NaSr2AcS4 (#10); r2SCAN+rVV10; shortest Ac–S distance 2.96 Å; shortest Na–S distance 2.96 Å; shortest Sr–S distance 2.99 Å
Mg6AuIn3 (#11); DFT (r2SCAN); shortest Mg–Au distance 2.77 Å; Mg–Mg nearest-neighbor distance 2.99 Å; shortest Mg–In distance 3.05 Å
PbO2 (#12); DFT (r2SCAN); shortest Pb–O distance 2.15 Å
AlCr2S4 (#227); DFT (r2SCAN); shortest Al–S distance 2.28 Å; shortest Cr–S distance 2.45 Å